ordered Hf$_{0.5}$Ti$_{0.5}$Rh$_{3}$ in P4/mmm, tetragonal, -2.4% biaxial strain in the (001) plane
functional: r2SCAN
lattice parameter along the a axis: 5.353 Å
c-axis lattice parameter: 3.951 Å
density ρ: 12.38 g/cm^3
mean nearest-neighbour distance: 2.651 Å
distance from hafnium to the closest atom in its first coordination shell: 2.676 Å
longest Hf bond length in the first coordination shell: 2.760 Å

YBiO$_{4}$ in I4$_{1}$/amd, tetragonal
functional: r2SCAN
lattice parameter along the a axis: 7.312 Å
c-axis lattice parameter: 6.996 Å
density ρ: 6.426 g/cm^3
mean nearest-neighbour distance: 2.047 Å
distance from oxygen to the closest atom in its first coordination shell: 1.998 Å
longest O bond length in the first coordination shell: 1.998 Å

TaCo$_{6}$Ti$_{5}$ in Cmmm, orthorhombic, at 10 GPa
functional: PBEsol
lattice parameter along the a axis: 4.087 Å
lattice parameter b: 12.28 Å
c-axis lattice parameter: 5.861 Å
density ρ: 8.740 g/cm^3
mean nearest-neighbour distance: 2.492 Å
distance from titanium to the closest atom in its first coordination shell: 2.483 Å

Ge$_{5}$Si$_{4}$C in Imm2, orthorhombic, +1.5% biaxial strain in the (001) plane
functional: r2SCAN
lattice parameter along the a axis: 3.814 Å
lattice parameter b: 3.859 Å
c-axis lattice parameter: 26.56 Å
density ρ: 4.141 g/cm^3
mean nearest-neighbour distance: 2.304 Å
distance from germanium to the closest atom in its first coordination shell: 2.211 Å